Calculated properties

When CaZn2(AsO4)2·4H2O [#7] is calculated with r2SCAN shifted to the HSE06 gap, the absorption threshold for vertical transitions at α = 1 μm⁻¹ is 5.67 eV, the computed blueshift of the absorption onset from the bandgap is 0.36 eV, the absorption threshold for vertical transitions at α = 10 μm⁻¹ is 6.02 eV, the optical absorption coefficient for vertical transitions at a wavelength of 589 nm is 0.00 per μm and the ideal solar cell efficiency for a 0.5 μm thick absorber with direct absorption only is 0.0 %.